Simulation summary

We ran HSE06 + one-dimensional multiphonon theory on substitutional nitrogen on the oxygen site (NO) in baddeleyite-type HfO₂ (at the O site with 3 Hf neighbors (average distance 2.08 Å), spin moment 0 μB in the +3 charge state and 1 μB in the +2 charge state, with the +2 charge state in a metastable structure) (remark: one charge is never the lowest (negative U); a lower electronic state was found; the carrier changes its orbital on the way; one vibration describes it poorly; from an extrapolated curve; near or past the s-wave limit, so it only shows fast capture; such values missed their lab check badly, and real capture can be far faster) and found that its direct MPE electron capture cross section at 300 K (initial charge +3) is 7.3e-13 cm², its direct MPE electron capture cross section at 150 K (initial charge +3) is 1.6e-12 cm², its direct MPE electron capture cross section at 450 K (initial charge +3) is 4.3e-13 cm², its direct multiphonon electron capture coefficient at 300 K for the defect in charge state +3 is 6.8e-06 cm³/s and its Eσ for electron capture near 300 K, initial charge state q = +3 is -0.03 eV.